First-principles data

C6H16Cl6N4O4Re in P-1, No. 2 by r²SCAN+rVV10 → shear modulus G 7.9 GPa, elastic modulus 20.7 GPa, Poisson's ratio 0.31, density 2.38 g/cc, bulk modulus (K) 17.3 GPa, Ranganathan–Ostoja-Starzewski anisotropy index 3.0